Computed values

| formula | symmetry | system | theory | remark | result |
|---|---|---|---|---|---|
| cation-codoped polar orthorhombic Hf0.5Zr0.5O2 containing Mg (6.25% of cation sites) and W (6.25% of cation sites) | - | stress-free, one SQS (Hf14Zr14Mg2W2O64), homogeneous switching, polar layers become spacers and spacers become polar | r2SCAN+rVV10 | - | average relative displacement of anions and cations on polarization reversal 0.554 Å; path-averaged dynamical charge of the anion -1.98 e |
| corundum (Al2O3) | - | As_{O} defect, uncharged, spin moment 1 μB per defect, 1e20 defects per cm³ | r2SCAN + T-matrix and Boltzmann transport | this method missed its lab check; leaves out scattering by the defect's spin or reorientation | mean phonon-defect scattering rate τ⁻¹ at 2 THz from the mass perturbation VM alone 0.39 ns⁻¹; mean phonon-defect scattering rate τ⁻¹ at 3 THz from the mass perturbation VM alone 2.7 ns⁻¹; mean phonon-defect scattering rate τ⁻¹ at 4 THz from the mass perturbation VM alone 14 ns⁻¹; mean phonon-defect scattering rate τ⁻¹ at 6 THz from the mass perturbation VM alone 130 ns⁻¹; mean phonon-defect scattering rate τ⁻¹ at 8 THz from the mass perturbation VM alone 70 ns⁻¹; mean phonon-defect scattering rate τ⁻¹ at 12 THz from the mass perturbation VM alone 30 ns⁻¹ |
| non-crystalline TiO2 | - | one triplet O2 molecule, deepest energy well in a single cell, centered 2 Å from the closest atom of the undisturbed matrix, with a closest O–O contact of 2.34 Å | r2SCAN on r2SCAN+rVV10 geometries | not checked against measurements; a learned potential made the glass; the search can miss sites where the gas takes an electron or reacts | incorporation energy E_inc (free-gas reference, negative means bound) 1.10 eV |
| Pca2₁ Hf0.25Zr0.75O2 with 6.25% Si on the cation sites | - | cell relaxed to zero stress, single Zr23Hf7Si2O64 SQS, all units switched together via the tetragonal structure | LDA | not checked against measurements; a more distorted form of the stress-free polar phase is lower | energy barrier for polarization reversal 23.5 meV per formula unit; energy of the switched state referenced to the as-built state, dopants staying on the same sites 16.2 meV per formula unit; c-axis spontaneous polarization, half the polarization change on switching 44.8 μC cm⁻² |
| bare Al(111) | - | ordered monolayer of the carboxylic acid C7H6O2 (R-COOH → RCOO* + ½ H2, R = phenyl), 4.84 molecules per nm², 2 per cell | r2SCAN+rVV10 on rev-vdW-DF2 geometries | not checked against measurements | WF of the uncoated surface 4.16 eV |
| CH2CHCHCCH2* → CH2CCHCCH2* + H* step on the (001) face of Al/Cu-terminated η2-CuAl, indexed with b < c < a | - | - | rev-vdW-DF2 | this method missed its lab check | barrier height from the adsorbed reactant to the transition state 1.42 eV; ETS relative to the gas-phase reactant -1.12 eV |
| HfO2 | Pca21 | N on O's site, charge +1, at a 3-fold site of O, C1 symmetry | RPBE at r2SCAN's lattice | - | nitrogen–oxygen bond distance in the defect center 1.563 Å |
| NiGe | Pnma | MnP structure with b < a < c, under uniaxial tensile stress in the [001] direction | PBEsol | - | true stress at 1% elongation 1.30 GPa; true stress at 2.5% elongation 2.97 GPa; true stress at 5% elongation 5.15 GPa; true stress at 7.5% elongation 7.21 GPa; true stress at 8.8% elongation 7.80 GPa; true stress at 9.4% elongation 7.95 GPa |
| intermediate in the aqueous cleavage of the Si-O bond of Si(OH)3-OC2H5 (a cluster model of deposited SiO2) by HF with H3O⁺ | - | 3 further explicit waters, etchant at 1 mol/L, its parts already together, associative path; at this point: adduct | ωB97M-V/SMD//B3LYP-D4 | - | Si(central)–O(leaving) Wiberg index 0.38; IAO-derived charge of the silicon center 1.93 e; IAO charge on the leaving O -0.56 e; Wiberg bond index of the newly formed Si–F bond 0.53 |
| SiO2 on strained Si0.75Ge0.25(110) lattice-matched in plane to Si | - | O atom (bonded to 2 Si at 1.64 Å with an angle of 123°; 2.7 Å from the defect's centre; 3.6 Å into the amorphous SiO2 from the interface) at a Si dangling bond (backed by three O) with added OH (charge 0; 4.5 Å into the amorphous SiO2 from the interface) in a stack | HSE06 ΔSCF | atoms' shifts narrowly missed their lab check; one small model of the interface | O 1s core-level shift relative to the same atom in the defect-free structure 0.35 eV |
| Si(100)-(2×1), with one H on each dimer atom | - | band of the antisymmetric N-C stretch of CH2 bonded to C and N (mixed with the rock of CH3 bonded to C; rock of CH2 bonded to C and N; 6 modes per cell) at the reacting site after the step Si-H* + Hf(NEt2)4 → Si-Hf(NEt2)3* + HNEt2, 1.2 nm² cell | PBEsol | the product may have lower forms | average length of the bonds undergoing the stretching vibration 1.449 Å |
| TaSi2 | P6222 | P bound to the Ta vacancy, P coordinated by 7 Si and 2 Ta | PBEsol on rescaled r2SCAN geometries | not checked against measurements | binding energy of interstitial phosphorus to the vacancy excluding ZPE (positive for attraction) 3.19 eV; energy released when the vacancy captures an interstitial P atom (positive if exothermic, with r²SCAN zero-point correction) 3.22 eV |
| Rh in place of one Ti atom 0.2 Å below the TiN(100) surface | - | - | BEEF-vdW on rescaled rev-vdW-DF2 geometries | the same calculation in rev-vdW-DF2 missed its lab check on pure metals | reaction energy ΔE for host + Rh(s) → Rh-substituted host + Ti(s) 4.42 eV; energy of segregation from the corresponding site 4.2 Å deep to this site (negative if favorable) -1.14 eV |
| uncovered (111) face of platinum | - | N atom (in C6H14NSi; bonded to 2 C and Si) of reacted SiH3(NiPr2) (split into C6H14NSi (on Pt) and 3 × H (on Pt)), at a coverage of 0.94/nm² | r2SCAN ΔSCF on r2SCAN+rVV10 geometries | its lab check passed, but had no case like this; other products may be lower | N 1s BE (vs. EF, one-point calibration to experiment) 397.78 eV |
| amorphous In-Ga-Zn oxide (In:Ga:Zn = 1:2:1) | - | 11 O atoms (those within 4 Å of the defect) at an O vacancy holding one H (charge +1; as H on metal; the missing O was bonded to 1 In and 2 Ga; nearest metals Ga at 1.9 Å, In at 2.1 Å, Ga at 2.4 Å, Zn at 2.8 Å and In at 3.6 Å) | r2SCAN | not checked against measurements; a learned potential made the glass; without the cell's charged background, about 0.2 eV higher per unit of positive charge | average initial-state O 1s core-level binding energy shift relative to the same atoms in the defect-free structure 0.26 eV |
| gas-phase dissociative ionization e⁻ + Mo(CO)(PMe3) → Mo(PMe3) + CO⁺ + 2 e⁻ | - | - | CCSD(T)//ωB97X-D3(BJ) | not checked against measurements; some of this molecule's thresholds have a large triples correction; a ground state's spin is unsure | thermochemical onset at 0 K 15.61 eV |
| wurtzite ZnO | - | N_{O}-N_{O}, charge -1, Cs symmetry, local vibrational mode: the 2nd highest of 3, shared by the defect's N and N | r2SCAN | may lie within the host's longitudinal optical band | fractional contribution to the mode's kinetic energy from the defect nitrogen atom whose nearest zinc neighbour is further away 0.53; fractional contribution to the mode's kinetic energy from the defect nitrogen atom whose nearest zinc neighbour is closer 0.29; kinetic energy fraction of the mode localized on the larger contributor of the 2 Zn neighbors at 1.93 Å from the defect N 0.02; squared amplitude of the normalised mass-weighted eigenvector on a Zn atom 1.93 Å from the defect N, smaller of 2 such values 0.02; tilt of the mode eigenvector away from the c axis at the defect N lying further from its nearest Zn neighbour 90 degrees |
| interstitial C near the SiO2/4H-SiC interfaces on both polar faces (model 3) | - | 0.6 Å into the amorphous SiO2 from interface 2, the C face, (000-1), of 4H-SiC against SiO2, bonded to 1 C + 1 O at charge +2, bonded to 1 C + 1 H + 1 O + 1 Si at charge -2, Fermi level at the VBM of 4H-SiC, against graphite | HISS | one site in one model; includes a wider rearrangement of the stack; the defect moves or rebonds away from this site; not checked against measurements | E_f (q = -2) 9.23 eV |
| gaseous TeMe(OtBu) | - | name: (tert-butoxo)(methyl)tellurium | ωB97M-V without VV10//ωB97X-D3(BJ) | - | permanent electric dipole moment 1.50 D |
| gaseous ZnEt(tBu) | - | name: (tert-butyl)(ethyl)zinc | binary-encounter-Bethe (BEB) theory on G0W0 levels//ωB97X-D3(BJ) | this method missed its lab check | maximum total electron ionization cross section σ_max 21.3 Å² |
| added Al atom in a-Ta2O5 | - | net charge +3, mean of the cells | HSE06 on r2SCAN geometries | not checked against measurements; a learned potential made the glass | migration barrier over 10 Å from the lowest-energy site 2.47 eV |
| Ni2Al3 | P-3m1 | Ru_{Al} defect, lowest-energy inequivalent site | r2SCAN | not checked against measurements | defect formation energy of dissolved Ru, chemical potentials fixed by bulk Ru and bulk Al 2.11 eV |
| outward hopping of H atoms at the RuAl(110) surface with Al/Ru termination | - | θ_H = 1.3 nm⁻², IS: lowest subsurface minimum at depth ≤ 2.15 Å, FS: lowest on-surface minimum, tunneling factor omitted | BEEF-vdW + harmonic transition-state theory on rescaled rev-vdW-DF2 geometries and vibrations | not checked against measurements; almost no barrier, so only a formal rate | log₁₀ rate constant (s⁻¹) at 200 °C 13.0; log₁₀ rate constant (s⁻¹) at 300 °C 13.1; log₁₀ rate constant (s⁻¹) at 400 °C 13.1 |
| amorphous In-Zn oxide (In:Zn = 1:2) | - | Zn atom (bonded to 4 O; 3.01 Å from the defect) at interstitial H (charge -1; as a hydroxyl; nearest metals Zn at 2.2 Å, Zn at 2.2 Å, Zn at 2.6 Å, In at 2.7 Å and In at 2.9 Å) | r2SCAN | such values missed their lab check; a learned potential made the glass; it may ionize in a larger cell; metals trap two of the electrons, and in HSE06 such forms are almost never as stable as charge +1 | ⁶⁷Zn C_Q -12.9 MHz; η (EFG) 0.33 |
| [Mg(HSO4)(H2O)5]+ (solvent: water) | - | octahedral, singlet, ligand bound by 1 sulfuryl O, protonated at sulfuryl O; ligand, in any protonation state: sulfate | ωB97M-V/SMD//B3LYP-D4 with no outer waters | - | q_IAO(Mg) 1.66 e; intrinsic atomic orbital charge on the hydrogen sulfate ligand -0.94 e; average H2O ligand charge (IAO) 0.06 e; max q_IAO(H) 0.441 e |
| GaN (wurtzite), Be content 4.17% and Hf content 4.17% of cation sites | - | unstressed, one Ga44Be2Hf2N48 SQS, uniform polarity inversion across the flat-layer hexagonal state | LDA | the same calculation in r2SCAN+rVV10 missed its lab check; real films switch at far lower fields | intrinsic coercive field from max. dE/dP along the path, forward switching 35.4 MV/cm; theoretical intrinsic coercivity from the steepest slope of the polarization-reversal path, backward 34.5 MV/cm |
| rutile TiO2 with 1 Gd for Ti and 1 Ta for Ti in 16 formula units | - | lowest arrangement found, stress-free, space group Cm | r2SCAN+rVV10 | not checked against measurements; the rutile cell can't hold a distortion that may lower it; 4f levels left out | normalized projection of the VBM onto O atoms 0.97; Ti-projected weight of the conduction band edge 0.87; O-projected weight of the conduction band edge 0.06; Ta-projected weight of the conduction band edge 0.06 |
| Ni2Si | Pnma | Pd hopping between interstitial positions, lattice parameters b < a < c | r2SCAN | not checked against measurements; the whole cell distorts, so it may depend on the cell's size | diffusion barrier along [010] 1.42 eV; activation energy for migration in three dimensions 1.58 eV; solution energy at the highest saddle point, relative to bulk Pd 4.54 eV |
| indium gallium oxide (amorphous, 3 In per 1 Ga) | - | In atom (bonded to 6 O at 2.09 to 2.43 Å), pristine, quenched model 7 | r2SCAN | such values missed their lab check, which had only other elements; a learned potential made the glass | ¹¹⁵In nuclear quadrupole coupling constant (C_Q) -230 MHz; η (EFG) 0.47 |
| step HCOOH* → COOH* + H* on hfac-precovered Ir(111) (1.9 hfac/nm²) | - | 1.61 nm² cell, hfac: hexafluoroacetylacetonate | rev-vdW-DF2 | this method missed its lab check on clean surfaces' barriers | barrier height from the adsorbed reactant to the transition state 0.69 eV; reverse barrier referenced to the products adsorbed separately 1.22 eV |
| cubic dysprosium sesquioxide | - | substitutional Pd on the Dy site, at the 8a Wyckoff position with 6 O nearest neighbours, average distance 2.28 Å | HSE06 | - | dNN(Pd–O) at q = +3 1.95 Å; off-center distance of the Pd dopant, charge state +3 0.04 Å; dNN(Pd–O) at q = +1 2.04 Å; off-center distance of the Pd dopant, charge state +1 0.00 Å; dNN(Pd–O) at q = 0 2.09 Å; off-center distance of the Pd dopant, charge state 0 0.00 Å |
| cation-codoped polar orthorhombic ZrO2 containing Zn (6.25% of cation sites) and Mo (6.25% of cation sites) | - | stress-free, one SQS (Zr28Zn2Mo2O64), homogeneous switching, polar layers become spacers and spacers become polar | HSE06 on r2SCAN+rVV10 geometries | - | calculated E_gap (at the transition state) 3.21 eV |